DFT results

[DFT-r2SCAN] ordered Mg2.5Zn0.5Cu2 (space group P4/mmm), (110) facet, 8.8 Å film: surface energy σ = 1.00 J/m2